Relaxed structures from a DFT study of these cases, among others:
- the reaction Cl(surface) + HF(g) → F(surface) + HCl(g) on Ge(100)-(2×1), with one Cl on each dimer atom, after replacing 0.8 Cl per nm² by F
- the reaction Cl(surface) + 1/2 F2(g) → F(surface) + 1/2 Cl2(g) on Ge(100)-(2×1), with one Cl on each dimer atom, after replacing 0.8 Cl per nm² by F
- the removal of one surface atom as GeF(g) on Ge(100)-(2×1), with one Cl on each dimer atom, after replacing 0.8 Cl per nm² by F
- the removal of one surface atom as GeCl(g) on Ge(100)-(2×1), with one Cl on each dimer atom
- the reaction Cl(surface) + HF(g) → F(surface) + HCl(g) on Ge(100)-(2×1), with one Cl on each dimer atom, after replacing 1.6 Cl per nm² by F
- the reaction Cl(surface) + 1/2 F2(g) → F(surface) + 1/2 Cl2(g) on Ge(100)-(2×1), with one Cl on each dimer atom, after replacing 1.6 Cl per nm² by F
- the removal of one surface atom as GeF(g) on Ge(100)-(2×1), with one Cl on each dimer atom, after replacing 1.6 Cl per nm² by F
- the removal of one surface atom as GeF2(g) on Ge(100)-(2×1), with one Cl on each dimer atom, after replacing 1.6 Cl per nm² by F

They can include metastable forms and reference structures, such as a clean host or a free molecule. Learned potentials proposed many of the starting structures, and made any amorphous part.

The starting surface (8 Cl, 56 Ge and 16 H atoms), relaxed in r2SCAN+rVV10 with the first 32 atoms held:
80
Lattice="11.3135 0 0 0 11.3135 0 0 0 31" pbc="T T F"
H 3.676 0.848 2.005
H 9.331 0.846 2
H 4.809 1.98 2.005
H 10.467 1.982 2
H 0.846 3.674 2
H 6.505 3.676 2.005
H 1.982 4.811 2
H 7.637 4.809 2.005
H 3.674 6.503 2
H 9.333 6.505 2.005
H 4.811 7.639 2
H 10.465 7.637 2.005
H 0.848 9.333 2.005
H 6.503 9.331 2
H 1.98 10.465 2.005
H 7.639 10.467 2
Ge 2.828 0 2.937
Ge 8.485 0 2.937
Ge 0 2.828 2.937
Ge 5.657 2.828 2.937
Ge 2.828 5.657 2.937
Ge 8.485 5.657 2.937
Ge 0 8.485 2.937
Ge 5.657 8.485 2.937
Ge 1.414 1.414 4.351
Ge 7.071 1.414 4.351
Ge 4.243 4.243 4.351
Ge 9.899 4.243 4.351
Ge 1.414 7.071 4.351
Ge 7.071 7.071 4.351
Ge 4.243 9.899 4.351
Ge 9.899 9.899 4.351
Ge 11.294 0.019 5.758
Ge 2.809 2.848 5.758
Ge 8.505 2.809 5.759
Ge 0.02 5.637 5.759
Ge 5.637 5.676 5.758
Ge 2.848 8.466 5.759
Ge 8.466 8.505 5.758
Ge 5.676 11.294 5.759
Ge 4.242 1.414 7.094
Ge 7.07 4.242 7.094
Ge 9.899 7.071 7.094
Ge 1.414 9.899 7.095
Ge 9.899 1.414 7.245
Ge 1.415 4.243 7.245
Ge 4.243 7.071 7.244
Ge 7.071 9.899 7.245
Ge 2.828 0 8.469
Ge 5.657 2.828 8.469
Ge 8.485 5.657 8.469
Ge 0 8.485 8.469
Ge 8.485 0 8.7
Ge 0.001 2.828 8.699
Ge 2.829 5.657 8.7
Ge 5.657 8.485 8.699
Ge 1.479 1.352 10.012
Ge 7.008 1.477 10.011
Ge 4.307 4.18 10.012
Ge 9.837 4.307 10.01
Ge 7.134 7.008 10.011
Ge 1.352 7.134 10.011
Ge 9.964 9.837 10.012
Ge 4.179 9.962 10.011
Ge 5.135 0.522 11.266
Ge 3.353 2.306 11.266
Ge 7.964 3.351 11.264
Ge 6.181 5.134 11.266
Ge 10.792 6.18 11.265
Ge 9.009 7.962 11.265
Ge 2.307 9.007 11.267
Ge 0.525 10.791 11.265
Cl 2.829 2.828 13.285
Cl 8.491 2.824 13.281
Cl 0.003 5.657 13.284
Cl 5.656 5.654 13.286
Cl 2.83 8.484 13.286
Cl 8.482 8.482 13.284
Cl 0 11.312 13.284
Cl 5.658 11.31 13.285

A gas (1 Cl and 1 Ge atoms, net moment 1 μB), relaxed in r2SCAN+rVV10:
2
pbc="F F F"
Ge 0 0.008 -1.084
Cl 0 -0.008 1.084

The surface at one coverage (7 Cl, 1 F, 56 Ge and 16 H atoms), relaxed in r2SCAN+rVV10 with the first 32 atoms held:
80
Lattice="11.3135 0 0 0 11.3135 0 0 0 31" pbc="T T F"
H 3.676 0.848 2.005
H 9.331 0.846 2
H 4.809 1.98 2.005
H 10.467 1.982 2
H 0.846 3.674 2
H 6.505 3.676 2.005
H 1.982 4.811 2
H 7.637 4.809 2.005
H 3.674 6.503 2
H 9.333 6.505 2.005
H 4.811 7.639 2
H 10.465 7.637 2.005
H 0.848 9.333 2.005
H 6.503 9.331 2
H 1.98 10.465 2.005
H 7.639 10.467 2
Ge 2.828 0 2.937
Ge 8.485 0 2.937
Ge 0 2.828 2.937
Ge 5.657 2.828 2.937
Ge 2.828 5.657 2.937
Ge 8.485 5.657 2.937
Ge 0 8.485 2.937
Ge 5.657 8.485 2.937
Ge 1.414 1.414 4.351
Ge 7.071 1.414 4.351
Ge 4.243 4.243 4.351
Ge 9.899 4.243 4.351
Ge 1.414 7.071 4.351
Ge 7.071 7.071 4.351
Ge 4.243 9.899 4.351
Ge 9.899 9.899 4.351
Ge 11.294 0.019 5.756
Ge 2.809 2.848 5.757
Ge 8.505 2.809 5.756
Ge 0.019 5.638 5.756
Ge 5.638 5.677 5.757
Ge 2.848 8.466 5.756
Ge 8.464 8.506 5.756
Ge 5.676 11.294 5.756
Ge 4.244 1.414 7.088
Ge 7.073 4.244 7.089
Ge 9.899 7.072 7.087
Ge 1.414 9.899 7.088
Ge 9.898 1.413 7.24
Ge 1.414 4.244 7.24
Ge 4.244 7.073 7.239
Ge 7.07 9.901 7.242
Ge 2.829 0 8.458
Ge 5.659 2.829 8.458
Ge 8.486 5.66 8.46
Ge 11.312 8.486 8.46
Ge 8.483 0.002 8.695
Ge 11.311 2.828 8.688
Ge 2.829 5.66 8.688
Ge 5.656 8.489 8.695
Ge 1.477 1.352 9.993
Ge 7.004 1.479 10.005
Ge 4.307 4.182 9.993
Ge 9.833 4.3 9.999
Ge 7.135 7.011 10.002
Ge 1.358 7.139 9.998
Ge 9.96 9.837 10.001
Ge 4.179 9.968 10.005
Ge 3.341 2.317 11.248
Ge 10.784 6.188 11.232
Ge 5.125 0.533 11.259
Ge 7.957 3.356 11.254
Ge 6.175 5.139 11.251
Ge 9.001 7.971 11.263
Ge 2.302 9.014 11.253
Ge 0.52 10.797 11.251
F 11.222 5.754 12.857
Cl 2.787 2.875 13.247
Cl 5.648 0.01 13.277
Cl 11.31 0.022 13.265
Cl 8.511 2.855 13.269
Cl 5.638 5.666 13.264
Cl 2.803 8.461 13.268
Cl 8.474 8.502 13.277

A gas (1 F and 1 Ge atoms, net moment 1 μB), relaxed in r2SCAN+rVV10:
2
pbc="F F F"
Ge 0 0.008 -0.875
F 0 -0.008 0.875

The surface at one coverage (6 Cl, 2 F, 56 Ge and 16 H atoms), relaxed in r2SCAN+rVV10 with the first 32 atoms held:
80
Lattice="11.3135 0 0 0 11.3135 0 0 0 31" pbc="T T F"
H 3.676 0.848 2.005
H 9.331 0.846 2
H 4.809 1.98 2.005
H 10.467 1.982 2
H 0.846 3.674 2
H 6.505 3.676 2.005
H 1.982 4.811 2
H 7.637 4.809 2.005
H 3.674 6.503 2
H 9.333 6.505 2.005
H 4.811 7.639 2
H 10.465 7.637 2.005
H 0.848 9.333 2.005
H 6.503 9.331 2
H 1.98 10.465 2.005
H 7.639 10.467 2
Ge 2.828 0 2.937
Ge 8.485 0 2.937
Ge 0 2.828 2.937
Ge 5.657 2.828 2.937
Ge 2.828 5.657 2.937
Ge 8.485 5.657 2.937
Ge 0 8.485 2.937
Ge 5.657 8.485 2.937
Ge 1.414 1.414 4.351
Ge 7.071 1.414 4.351
Ge 4.243 4.243 4.351
Ge 9.899 4.243 4.351
Ge 1.414 7.071 4.351
Ge 7.071 7.071 4.351
Ge 4.243 9.899 4.351
Ge 9.899 9.899 4.351
Ge 11.295 0.019 5.757
Ge 2.808 2.849 5.757
Ge 8.505 2.809 5.755
Ge 0.019 5.638 5.755
Ge 5.638 5.676 5.757
Ge 2.848 8.466 5.755
Ge 8.464 8.506 5.757
Ge 5.676 11.294 5.755
Ge 4.243 1.415 7.087
Ge 7.073 4.242 7.089
Ge 9.9 7.071 7.087
Ge 1.416 9.899 7.089
Ge 9.899 1.415 7.238
Ge 1.413 4.245 7.241
Ge 4.243 7.072 7.238
Ge 7.069 9.902 7.241
Ge 2.83 0.002 8.459
Ge 5.657 2.828 8.459
Ge 8.487 5.658 8.46
Ge 0 8.485 8.459
Ge 8.484 0.005 8.69
Ge 11.31 2.831 8.691
Ge 2.827 5.661 8.691
Ge 5.653 8.487 8.691
Ge 1.477 1.354 9.995
Ge 7.011 1.482 10.003
Ge 4.304 4.181 9.995
Ge 9.833 4.304 10.005
Ge 7.133 7.011 9.995
Ge 1.354 7.139 10.004
Ge 9.961 9.838 9.994
Ge 4.176 9.961 10.005
Ge 5.12 0.539 11.238
Ge 6.172 5.142 11.25
Ge 10.776 6.196 11.239
Ge 0.515 10.799 11.249
Ge 3.334 2.325 11.258
Ge 7.954 3.36 11.254
Ge 8.99 7.982 11.258
Ge 2.297 9.017 11.254
F 5.557 0.107 12.864
F 11.213 5.763 12.865
Cl 11.295 0.021 13.26
Cl 8.484 2.827 13.266
Cl 2.771 2.891 13.252
Cl 5.639 5.678 13.261
Cl 2.829 8.486 13.266
Cl 8.426 8.551 13.251

The surface at one coverage (4 Cl, 4 F, 56 Ge and 16 H atoms), relaxed in r2SCAN+rVV10 with the first 32 atoms held:
80
Lattice="11.3135 0 0 0 11.3135 0 0 0 31" pbc="T T F"
H 3.676 0.848 2.005
H 9.331 0.846 2
H 4.809 1.98 2.005
H 10.467 1.982 2
H 0.846 3.674 2
H 6.505 3.676 2.005
H 1.982 4.811 2
H 7.637 4.809 2.005
H 3.674 6.503 2
H 9.333 6.505 2.005
H 4.811 7.639 2
H 10.465 7.637 2.005
H 0.848 9.333 2.005
H 6.503 9.331 2
H 1.98 10.465 2.005
H 7.639 10.467 2
Ge 2.828 0 2.937
Ge 8.485 0 2.937
Ge 0 2.828 2.937
Ge 5.657 2.828 2.937
Ge 2.828 5.657 2.937
Ge 8.485 5.657 2.937
Ge 0 8.485 2.937
Ge 5.657 8.485 2.937
Ge 1.414 1.414 4.351
Ge 7.071 1.414 4.351
Ge 4.243 4.243 4.351
Ge 9.899 4.243 4.351
Ge 1.414 7.071 4.351
Ge 7.071 7.071 4.351
Ge 4.243 9.899 4.351
Ge 9.899 9.899 4.351
Ge 11.294 0.019 5.755
Ge 2.809 2.848 5.754
Ge 8.504 2.809 5.758
Ge 0.019 5.638 5.758
Ge 5.638 5.676 5.755
Ge 2.848 8.466 5.758
Ge 8.466 8.505 5.754
Ge 5.676 11.295 5.758
Ge 4.242 1.417 7.089
Ge 7.07 4.245 7.089
Ge 9.898 7.073 7.089
Ge 1.413 9.902 7.089
Ge 9.902 1.413 7.239
Ge 1.416 4.241 7.239
Ge 4.245 7.07 7.239
Ge 7.073 9.898 7.239
Ge 2.827 0.003 8.462
Ge 5.656 2.831 8.462
Ge 8.484 5.66 8.462
Ge -0.001 8.488 8.462
Ge 0.004 2.825 8.689
Ge 2.833 5.654 8.688
Ge 5.661 8.482 8.688
Ge 8.489 11.311 8.688
Ge 1.476 1.353 10.01
Ge 7.012 1.475 9.991
Ge 4.304 4.181 10.01
Ge 9.84 4.303 9.991
Ge 7.133 7.009 10.01
Ge 1.355 7.132 9.991
Ge 9.961 9.838 10.01
Ge 4.184 9.96 9.991
Ge 3.372 2.285 11.24
Ge 6.201 5.114 11.24
Ge 9.029 7.942 11.24
Ge 0.544 10.77 11.24
Ge 5.158 0.501 11.257
Ge 7.986 3.329 11.256
Ge 10.815 6.157 11.257
Ge 2.329 8.986 11.257
F 2.931 2.729 12.861
F 5.759 5.557 12.861
F 8.588 8.385 12.861
F 0.102 11.214 12.861
Cl 8.561 2.752 13.242
Cl 0.076 5.581 13.242
Cl 2.904 8.409 13.242
Cl 5.732 11.238 13.242

The surface at one coverage (2 Cl, 6 F, 56 Ge and 16 H atoms), relaxed in r2SCAN+rVV10 with the first 32 atoms held:
80
Lattice="11.3135 0 0 0 11.3135 0 0 0 31" pbc="T T F"
H 3.676 0.848 2.005
H 9.331 0.846 2
H 4.809 1.98 2.005
H 10.467 1.982 2
H 0.846 3.674 2
H 6.505 3.676 2.005
H 1.982 4.811 2
H 7.637 4.809 2.005
H 3.674 6.503 2
H 9.333 6.505 2.005
H 4.811 7.639 2
H 10.465 7.637 2.005
H 0.848 9.333 2.005
H 6.503 9.331 2
H 1.98 10.465 2.005
H 7.639 10.467 2
Ge 2.828 0 2.937
Ge 8.485 0 2.937
Ge 0 2.828 2.937
Ge 5.657 2.828 2.937
Ge 2.828 5.657 2.937
Ge 8.485 5.657 2.937
Ge 0 8.485 2.937
Ge 5.657 8.485 2.937
Ge 1.414 1.414 4.351
Ge 7.071 1.414 4.351
Ge 4.243 4.243 4.351
Ge 9.899 4.243 4.351
Ge 1.414 7.071 4.351
Ge 7.071 7.071 4.351
Ge 4.243 9.899 4.351
Ge 9.899 9.899 4.351
Ge 11.295 0.019 5.757
Ge 2.809 2.848 5.757
Ge 8.503 2.81 5.755
Ge 0.019 5.638 5.755
Ge 5.637 5.676 5.757
Ge 2.847 8.466 5.755
Ge 8.466 8.504 5.757
Ge 5.676 11.296 5.756
Ge 4.245 1.417 7.091
Ge 7.07 4.242 7.091
Ge 9.901 7.07 7.091
Ge 1.416 9.899 7.091
Ge 9.899 1.416 7.236
Ge 1.415 4.245 7.237
Ge 4.241 7.071 7.237
Ge 7.07 9.9 7.236
Ge 2.831 0.002 8.463
Ge 5.654 2.833 8.47
Ge 8.485 5.656 8.462
Ge 0.002 8.486 8.464
Ge 8.485 0.001 8.683
Ge -0.001 2.832 8.683
Ge 2.825 5.661 8.689
Ge 5.654 8.487 8.684
Ge 1.465 1.351 9.994
Ge 7.014 1.472 10.002
Ge 4.295 4.19 10.01
Ge 9.841 4.303 10.004
Ge 7.135 7.02 9.994
Ge 1.353 7.134 10.01
Ge 9.958 9.841 9.995
Ge 4.184 9.959 10.004
Ge 5.134 0.526 11.241
Ge 3.341 2.304 11.241
Ge 7.961 3.352 11.241
Ge 6.182 5.144 11.24
Ge 10.769 6.199 11.238
Ge 2.287 9.031 11.238
Ge 8.988 7.987 11.26
Ge 0.499 10.811 11.26
F 5.591 0.082 12.855
F 2.891 2.744 12.857
F 8.407 2.897 12.855
F 5.745 5.596 12.857
F 11.203 5.751 12.857
F 2.737 8.598 12.857
Cl 11.26 0.089 13.245
Cl 8.399 8.542 13.244

The surface at one coverage (8 F, 56 Ge and 16 H atoms), relaxed in r2SCAN+rVV10 with the first 32 atoms held:
80
Lattice="11.3135 0 0 0 11.3135 0 0 0 31" pbc="T T F"
H 3.676 0.848 2.005
H 9.331 0.846 2
H 4.809 1.98 2.005
H 10.467 1.982 2
H 0.846 3.674 2
H 6.505 3.676 2.005
H 1.982 4.811 2
H 7.637 4.809 2.005
H 3.674 6.503 2
H 9.333 6.505 2.005
H 4.811 7.639 2
H 10.465 7.637 2.005
H 0.848 9.333 2.005
H 6.503 9.331 2
H 1.98 10.465 2.005
H 7.639 10.467 2
Ge 2.828 0 2.937
Ge 8.485 0 2.937
Ge 0 2.828 2.937
Ge 5.657 2.828 2.937
Ge 2.828 5.657 2.937
Ge 8.485 5.657 2.937
Ge 0 8.485 2.937
Ge 5.657 8.485 2.937
Ge 1.414 1.414 4.351
Ge 7.071 1.414 4.351
Ge 4.243 4.243 4.351
Ge 9.899 4.243 4.351
Ge 1.414 7.071 4.351
Ge 7.071 7.071 4.351
Ge 4.243 9.899 4.351
Ge 9.899 9.899 4.351
Ge 11.295 0.018 5.756
Ge 2.81 2.847 5.756
Ge 8.503 2.81 5.756
Ge 0.018 5.639 5.756
Ge 5.638 5.675 5.756
Ge 2.846 8.467 5.756
Ge 8.467 8.504 5.756
Ge 5.675 11.296 5.756
Ge 4.243 1.415 7.093
Ge 7.072 4.244 7.093
Ge 9.9 7.072 7.093
Ge 1.415 9.9 7.093
Ge 9.9 1.415 7.234
Ge 1.415 4.243 7.234
Ge 4.243 7.072 7.234
Ge 7.071 9.9 7.234
Ge 2.828 0.002 8.468
Ge 5.657 2.83 8.468
Ge 8.485 5.659 8.468
Ge 0 8.487 8.468
Ge 8.485 0.001 8.682
Ge 0 2.829 8.682
Ge 2.828 5.658 8.682
Ge 5.657 8.486 8.682
Ge 1.468 1.36 10.004
Ge 7.016 1.47 10.002
Ge 4.297 4.188 10.004
Ge 9.844 4.299 10.002
Ge 7.125 7.016 10.004
Ge 1.359 7.127 10.002
Ge 9.954 9.845 10.004
Ge 4.187 9.955 10.002
Ge 5.135 0.523 11.241
Ge 3.35 2.307 11.242
Ge 7.963 3.351 11.241
Ge 6.178 5.135 11.242
Ge 10.791 6.18 11.241
Ge 9.006 7.964 11.242
Ge 2.306 9.008 11.241
Ge 0.521 10.792 11.242
F 5.584 0.075 12.854
F 2.903 2.756 12.855
F 8.412 2.903 12.854
F 5.732 5.584 12.855
F 11.24 5.731 12.854
F 8.56 8.413 12.855
F 2.755 8.56 12.853
F 0.075 11.241 12.855
